r2SCAN+rVV10 predicts that free-standing 2H-WSe$_2$ monolayer with an adsorbed Cs atom (remark: depends on the cell's size; not checked against measurements) has a neutral defect formation energy referenced to bcc Cs of -0.82 eV.
LAK on r2SCAN geometries predicts that Zn$_2$SnO$_4$ (P$_{4122}$) with 12.5% Sb substitution for Zn (3.1×10²¹ cm⁻³) (periodically repeated neutral dopants, site with 4 O neighbors and point symmetry 2, r2SCAN lattice constants of the pristine host, no SOC) (remark: not checked against measurements) has a calculated E$_g$ (undoped host) of 2.266 eV.
r2SCAN+rVV10 predicts that the reaction Cd* + 2 F* + Sn(acac)2(g) → Cd vacancy + CdF(acac)(g) + SnF(acac)(g) at a top Cd atom (originally bonded to 7 F) on CdF$_2$(111) (cell area 1.50 nm²) (remark: this method missed its lab check on which materials etch) has an overall energy of reaction per atom etched of 4.18 eV.
LAK on r2SCAN geometries gives an O atom (bonded to 1 In, 1 Ga and 1 Zn; 3.01 Å from the defect) at an O vacancy holding one H (charge -1; as H on metal; the missing O was bonded to 3 Ga and 1 Zn; nearest metals Ga at 1.5 Å, Ga at 1.8 Å, Zn at 2.2 Å, Ga at 2.4 Å and Zn at 3.4 Å) in In-Ga-Zn oxide (amorphous, 1:4:1 metal atomic ratio) (remark: such values missed their lab check; a learned potential made the glass; it may ionize in a larger cell; metals trap two of the electrons, and in HSE06 such forms are almost never as stable as charge +1) a C_Q(¹⁷O) of 4.84 MHz.
ωB97M-V//ωB97X-D3(BJ) gives gaseous Hf(OMe)4(SMe2) (name: (dimethyl sulfide)tetramethoxohafnium) an E(cation, optimized) − E(cation, neutral geometry) of -1.08 eV.
r2SCAN on PBEsol geometries gives Ta$_{48}$C$_{12}$N$_{40}$ with an amorphous structure (quenched from the melt) (remark: some light atoms bonded to each other; a learned potential made the glass) a rough relative contribution of tantalum to the PDOS at the Fermi level of 87 %, a rough relative contribution of carbon to the PDOS at the Fermi level of 3 % and a rough relative contribution of nitrogen to the PDOS at the Fermi level of 10 %.
DD-r2SCAN gives a vacancy–Y defect pair ($\mathrm{V_{O}}$–$\mathrm{Y_{Zr}}$) in monoclinic zirconium oxide (No. 14) (most stable geometry for each charge state) (remark: not checked against measurements) a relaxation volume ΔV$_{rel}$ of the 0 charge state of 4.6 Å³.
DD-r2SCAN + one-dimensional multiphonon theory with HSE06 coupling predicts that a vacancy–F defect pair ($\mathrm{V_{In}}$–$\mathrm{F_{O}}$) in bixbyite indium sesquioxide (In site, CN = 6 (O), d$_{avg}$ = 2.19 Å, M = 2 μB (q = +2), 1 μB (q = +1)) (remark: the same atoms are lower as another defect; the host also self-traps holes; from an extrapolated curve; the repulsion is overstated; such values missed their lab check badly, and real capture can be far faster) has a hole capture cross-section σ$_p$ at 300 K via direct multiphonon emission, defect charge q = +1 before capture of 4.7e-21 cm².
r2SCAN on HSE06 geometries predicts that a N–N defect pair ($\mathrm{N_{O}}$–$\mathrm{N_{O}}$) in hafnium zirconate (HfZrO$_4$) (No. 7) (polar orthorhombic phase, Hf and Zr in alternate (001) planes, charge +3, spin 1/2, on the O site with 2 Hf and 1 Zr at a mean 2.11 Å and the O site with 2 Hf and 2 Zr at a mean 2.19 Å, about C1 symmetry, nucleus: O with 2 Zr at 1.97 to 2.15 Å and 1 Hf at 2.09 Å, 3.07 Å from the atom with the most spin) has a Voronoi atomic spin population ρ of 0.028 electrons.
detailed balance with unit sticking on r2SCAN+rVV10//rev-vdW-DF2 gives CF$_4$* on Rh(100) (remark: the same calculation in rev-vdW-DF2 missed its lab check on binding energies) a log10 of the desorption rate constant in s⁻¹ at 200 °C of 12.5, a log10 of the desorption rate constant in s⁻¹ at 300 °C of 12.8 and a log10 of the desorption rate constant in s⁻¹ at 400 °C of 12.9.
optB88-vdW//rev-vdW-DF2 gives the reaction Co(tmeda)Cl2* → CoCl2* + tmeda* on Co/Si-terminated CoSi(100) precovered with 20.5 Co per nm² (1.56 nm² cell, tmeda: tetramethylethylenediamine) (remark: the same calculation in rev-vdW-DF2 missed its lab check on clean surfaces' barriers; only an estimate, as no saddle converged) a transition-state energy relative to the gas-phase reactant of -3.01 eV.
HSE06 ΔSCF predicts that a Ga atom (bonded to 3 N at 1.87 to 1.89 Å and 1 H at 1.95 Å; bonded to the added H; 3.3 Å into the GaN from the interface at the N face (000-1) of GaN) at interstitial H (charge +1; 5.2 Å into the GaN from the interface at the N face (000-1) of GaN) in a stack of Si$_3$N$_4$/GaN stack with interfaces on the polar GaN faces (remark: atoms' shifts narrowly missed their lab check; one small model of the interface) has a Ga 2p core-level shift relative to the same atom in the defect-free structure of 1.30 eV.
r2SCAN-D4/SMD//B3LYP-D4 predicts that the aqueous cleavage of the Hf-O bond of Hf(OH)3-OHf(OH)3 (a cluster model of HfO2) by H3PO4 (no further explicit waters, etchant at 1 mol/L, a path on which the metal first binds the new group) (remark: this method missed its lab check; the metal has fewer neighbors than in many solids, so may react far more easily than its film; the metal may hold too few waters; ωB97M-V's barriers on metals are below measured ones; forms with a further bridge, which can be much lower, were left out) has an activation free energy at 25 °C (largest rise from the reactants or any earlier minimum, on or off the pathway) of 62.8 kJ/mol and a log10 of the per-bond transition state theory rate in s⁻¹ at 25 °C in 1 M etchant of 1.8.
RPBE predicts that monoclinic Ni$_3$Sn$_4$ (No. 12) (Ni3Sn4-type structure, axes b < c < a, β = 105°, in shear on (010) along [001], other stresses relaxed) (remark: not checked against measurements) has an engineering shear strain γ$_m$ corresponding to the stress maximum of 21 %.
HSE06 ΔSCF gives an In atom (bonded to 6 O at 2.15 to 2.41 Å; bonded to the added O; 0.6 Å into the amorphous InGaZn4O7 from the interface) at interstitial O (charge 0; 2.5 Å into the amorphous InGaZn4O7 from the interface) in a stack of a-Al$_2$O$_3$/a-InGaZn$_4$O$_7$ stack (remark: atoms' shifts narrowly missed their lab check; one small model of the interface; includes a wider rearrangement of the stack; atoms move off their sites) an In 3d core-level shift relative to the same atom in the defect-free structure of -0.09 eV.
RPBE on PBEsol geometries gives Al_Nb at the 1/2⟨111⟩ edge dislocation in cubic niobium metal (Nb) (No. 229) (b = 1/2⟨111⟩, line direction ⟨112⟩, slip plane (110), defect spacing of 8.0 Å along the line) (remark: the same calculation in r2SCAN missed its lab check in other metals) a segregation energy to the dislocation, sign chosen so that positive means attraction of 0.30 eV.